| compound | space group | method | result |
|---|---|---|---|
| monoclinic Ba2(H2PO3)2(C2O4) | #15 | r²SCAN+rVV10 | electric field gradient (EFG) Vzz at phosphorus nuclei 5.13 ×10²¹ V/m²; asymmetry parameter of the electric field gradient at P 0.05 |
| TcSbO2F8 | P21/c | r²SCAN+rVV10 | electric field gradient (EFG) Vzz at technetium nuclei -11.4 ×10²¹ V/m²; asymmetry parameter of the electric field gradient at Tc 0.84; magnitude of e²qQ/h at the Tc site 35.5 MHz; highest pure quadrupole resonance frequency of technetium 5.56 MHz; electric field gradient (EFG) Vzz at antimony nuclei 18.8 ×10²¹ V/m²; asymmetry parameter of the electric field gradient at Sb 0.03 |
| Mo2Mn21C6 | Fm-3m | r²SCAN | electric field gradient (EFG) Vzz at molybdenum nuclei 0.60 ×10²¹ V/m²; asymmetry parameter of the electric field gradient at Mo 0.69; magnitude of e²qQ/h at the Mo site 0.319 MHz; highest pure quadrupole resonance frequency of molybdenum 0.089 MHz; electric field gradient (EFG) Vzz at carbon nuclei 0.59 ×10²¹ V/m²; asymmetry parameter of the electric field gradient at C 0.03 |
| monoclinic TlMg2InCl6 | #15 | r²SCAN+rVV10 | electric field gradient (EFG) Vzz at thallium nuclei -6.13 ×10²¹ V/m²; asymmetry parameter of the electric field gradient at Tl 0.10; electric field gradient (EFG) Vzz at magnesium nuclei 1.28 ×10²¹ V/m²; asymmetry parameter of the electric field gradient at Mg 0.75; magnitude of e²qQ/h at the Mg site 6.14 MHz; highest pure quadrupole resonance frequency of magnesium 1.69 MHz |
| orthorhombic FrEuMnSe3 | #63 | r²SCAN+rVV10 | electric field gradient (EFG) Vzz at manganese nuclei -3.97 ×10²¹ V/m²; asymmetry parameter of the electric field gradient at Mn 0.16; magnitude of e²qQ/h at the Mn site 31.7 MHz; highest pure quadrupole resonance frequency of manganese 9.45 MHz |
| orthorhombic Y2Pt9Al16 | #71 | r²SCAN | electric field gradient (EFG) Vzz at yttrium nuclei -4.22 ×10²¹ V/m²; asymmetry parameter of the electric field gradient at Y 0.22 |
| Co4(C2O4)(PO4)2·2H2O | P21/c | r²SCAN+U+rVV10 | electric field gradient (EFG) Vzz at carbon nuclei 3.76 ×10²¹ V/m²; asymmetry parameter of the electric field gradient at C 0.37; electric field gradient (EFG) Vzz at phosphorus nuclei 2.15 ×10²¹ V/m²; asymmetry parameter of the electric field gradient at P 0.79 |
| monoclinic Na2Hg2OsO6 | #12 | r²SCAN | electric field gradient (EFG) Vzz at sodium nuclei 0.98 ×10²¹ V/m²; asymmetry parameter of the electric field gradient at Na 0.10; magnitude of e²qQ/h at the Na site 2.47 MHz; highest pure quadrupole resonance frequency of sodium 1.24 MHz |
| brownmillerite barium indate | - | r²SCAN | electric field gradient (EFG) Vzz at barium nuclei 6.37 ×10²¹ V/m²; asymmetry parameter of the electric field gradient at Ba 0.45; magnitude of e²qQ/h at the Ba site 36.4 MHz; highest pure quadrupole resonance frequency of barium 18.8 MHz |
| triclinic C30H28N2O4S4 | #2 | r²SCAN+rVV10 | electric field gradient (EFG) Vzz at nitrogen nuclei -7.44 ×10²¹ V/m²; asymmetry parameter of the electric field gradient at N 0.05; magnitude of e²qQ/h at the N site 3.68 MHz; highest pure quadrupole resonance frequency of nitrogen 2.80 MHz |
| orthorhombic PdCuAu5 | #65 | r²SCAN | electric field gradient (EFG) Vzz at palladium nuclei 1.98 ×10²¹ V/m²; asymmetry parameter of the electric field gradient at Pd 0.42; magnitude of e²qQ/h at the Pd site 31.6 MHz; highest pure quadrupole resonance frequency of palladium 9.17 MHz; electric field gradient (EFG) Vzz at copper nuclei 1.25 ×10²¹ V/m²; asymmetry parameter of the electric field gradient at Cu 0.21 |
| tetragonal Ca5Ag2Ga | #140 | r²SCAN | electric field gradient (EFG) Vzz at silver nuclei -5.84 ×10²¹ V/m²; asymmetry parameter of the electric field gradient at Ag 0.13; electric field gradient (EFG) Vzz at gallium nuclei 1.58 ×10²¹ V/m²; asymmetry parameter of the electric field gradient at Ga 0.00; magnitude of e²qQ/h at the Ga site 6.53 MHz; highest pure quadrupole resonance frequency of gallium 3.26 MHz |
| triclinic CoCrPaO6 | #2 | r²SCAN+U | electric field gradient (EFG) Vzz at chromium nuclei 10.9 ×10²¹ V/m²; asymmetry parameter of the electric field gradient at Cr 0.14; magnitude of e²qQ/h at the Cr site 39.7 MHz; highest pure quadrupole resonance frequency of chromium 19.9 MHz |
| tetragonal ScCo2B2C | #139 | r²SCAN | electric field gradient (EFG) Vzz at carbon nuclei -1.79 ×10²¹ V/m²; asymmetry parameter of the electric field gradient at C 0.00 |
| In5GaBi2 | Pbam | r²SCAN+rVV10 | electric field gradient (EFG) Vzz at gallium nuclei -2.06 ×10²¹ V/m²; asymmetry parameter of the electric field gradient at Ga 0.76; magnitude of e²qQ/h at the Ga site 8.50 MHz; highest pure quadrupole resonance frequency of gallium 4.65 MHz; electric field gradient (EFG) Vzz at bismuth nuclei 13.5 ×10²¹ V/m²; asymmetry parameter of the electric field gradient at Bi 0.55 |
| tetragonal germanium disulfide | #137 | r²SCAN+rVV10 | electric field gradient (EFG) Vzz at germanium nuclei 0.59 ×10²¹ V/m²; asymmetry parameter of the electric field gradient at Ge 0.00; magnitude of e²qQ/h at the Ge site 2.78 MHz; highest pure quadrupole resonance frequency of germanium 0.464 MHz; electric field gradient (EFG) Vzz at sulfur nuclei -20.3 ×10²¹ V/m²; asymmetry parameter of the electric field gradient at S 0.48 |